{"compound": "pyrochlore calcium pyroniobate", "system": "Na at the Ca position (Na(Ca)), 1 in 8", "method": "r²SCAN", "M_tot per cell [Bohr magnetons]": 1, "largest on-site spin moment [Bohr magnetons]": 0.418}
{"compound": "Ga8Te3S5", "space_group": "P1", "method": "HSE06+D3(BJ)", "calculated max. energy gap near E_F [eV]": 1.177, "calculated gap between the highest occupied and lowest unoccupied levels [eV]": 1.177}
{"compound": "beta′-molybdic anhydride", "system": "Al at the Mo position (Al(Mo)) (site 2 of 2), 1 in 8", "method": "GGA-PBEsol", "remark": "doubtful: the cell isn't fully relaxed", "M_tot per cell [Bohr magnetons]": 3, "largest on-site spin moment [Bohr magnetons]": 0.909}
{"compound": "CdAl2S3Se", "space_group": "P1", "system": "neutral S on the Se site (S(Se)), 35-atom cell, from the pure elements", "method": "vdW-DF-C09", "remark": "doubtful: it includes the strain energy of another functional's geometry", "E_f [eV]": -0.61}
{"compound": "W3MoS3Te5", "space_group": "P1", "system": "neutral S-site vacancy (V(S)) (site 3 of 3), 24-atom cell, from the pure elements", "method": "rVV10", "E_f [eV]": 3.74}
{"compound": "Ca3Ag2Al9", "space_group": "C2/m", "system": "Hg substituting for Al (8-fold site), 1 in 18", "method": "GGA-PBEsol", "substitutional energy [eV]": -0.23}
{"compound": "HfRh2Zn", "space_group": "P4/mmm", "method": "rev-vdW-DF2", "DOS within ~0.4 eV of E_F [states/eV per atom]": 0.182}
{"compound": "wurtz-stannite CZSiS", "system": "Br at the S position (Br(S)) (site 1 of 3), 1 in 16", "method": "r²SCAN+D4", "M_tot per cell [Bohr magnetons]": 1, "largest on-site spin moment [Bohr magnetons]": 0.274}